First-principles data

ZrTaC2 (space group #129), (100) facet, 9.6 Å thick film by HISS → calculated band gap 0.00 eV